Computed values

At the r²SCAN+rVV10 level, SrAs2 (P21/c) shows a hole mass (at 19° from a) of 0.53 m_e, a hole mass (along b) of 0.67 m_e and a hole mass (at 19° from the normal to the ab plane) of 2.4 m_e.